According to PBEsol+D3, InAlBi2 (Pmmm) has a density of states within about 0.2 eV of the Fermi level of 0.444 states/eV per atom and a mean Fermi velocity of 9.712 10⁵ m/s.